DD-PBE0 predicts that F on O's site in amorphous InGaZnO4 of low density (5.53 g/cm³) (mean over sites) (remark: a learned potential made the glass; not checked against measurements) has a reaction energy of filling the O vacancy (negative if favourable) (from ½F2, charge 0 when empty and +1 when filled, Fermi level at the conduction band minimum) of -3.93 eV and a reaction energy of filling the O vacancy (negative if favourable) (from ½F2, charge +2 when empty and +1 when filled, Fermi level at the conduction band minimum) of -5.13 eV.
r²SCAN predicts that ZnO (space group P6_3mc) doped with 8.8×10²⁰ cm⁻³ of Hf replacing 2.08% of the Zn atoms (regular array of uncharged dopant atoms, r2SCAN-optimized cell of the undoped host, site point group 3m) (remark: not checked against measurements) has a mean nearest-neighbor distance of Hf of 1.961 Å, a shortest nearest-neighbor distance of Hf of 1.959 Å, a longest nearest-neighbor distance of Hf of 1.965 Å, a displacement of Hf from the lattice site of 0.06 Å and a mean nearest-neighbor distance of the replaced atom in the undoped host of 1.973 Å.
ωB97M-V//ωB97X-D3(BJ) predicts that the gas-phase dissociative electron attachment e⁻ + ZnMe2(NHMe2) → ZnMe(NHMe2)⁻ (as loosely held pieces) + CH3 (remark: not checked against measurements) has a thermochemical threshold energy at 0 K of 2.50 eV.
GGA-PBEsol predicts that Ta at the Cu Σ3 (111)[1-10] symmetric tilt GB (fcc) (1 solute atom per 0.66 nm²) (remark: the same calculation in r2SCAN missed its lab check) has a segregation energy from a substitutional site in bulk Cu (negative if bound) (most stable site) of 0.00 eV.
r²SCAN with semicore states gives an O atom (bonded to 3 In at 2.08 to 2.12 Å) in a-In2O3 (no defects, quench #4) (remark: such values missed their lab check; a learned potential made the glass) a quadrupole coupling C_Q of ¹⁷O of 2.49 MHz.
r²SCAN+rVV10 gives the etch step (*O)2SiF2 + HF(g) + H2O(g) → (*O)SiF3 + *OH + H2O(g) (HF breaking the Si-O back bond, with H2O as the proton's relay) on α-quartz SiO2(0001) with 9.7 OH per nm², all in geminal Si(OH)2 pairs (1.44 nm^2 surface supercell) (remark: this method missed its lab check on barriers; a higher saddle may lie on the way; a lower path may exist; the saddle covers only a later part of the step) an activation barrier (from the adsorbed state) of 1.13 eV and a transition-state energy (relative to the separated reactants) of -0.23 eV.
rev-vdW-DF2 on r²SCAN+rVV10 geometries predicts that one K atom on free-standing pristine monolayer 1T-ZrS2 (remark: not checked against measurements; may not be converged) has a barrier to pass through the sheet from where it lands of 5.80 eV.
transition-state theory on r²SCAN+rVV10 predicts that the reaction O-H* + HfCl4 → O-HfCl3* + HCl at a full inhibitor layer of ethanol (bound by EtOH + OH* → C2H5O* + H2O; 4.7 per nm²), less one molecule per cell, on amorphous Ta2O5 with 4.7 OH per nm² (1.27 nm² cell, gas at 10 Pa) (remark: not checked against measurements; one patch of a glass that a learned potential made; the slab has a lower form; with estimated vibrations) has a Arrhenius activation energy of the reaction from the adsorbed state (250 °C) of 0.30 eV, a log10 of the prefactor of the reaction from the adsorbed state in s⁻¹ (250 °C) of 13.1, a log10 of the rate constant of the reaction from the adsorbed state in s⁻¹ (250 °C) of 10.3, a log10 of the reverse rate constant in s⁻¹ (250 °C) of 8.3 and a log10 of the reaction probability per collision (250 °C) of 0.0.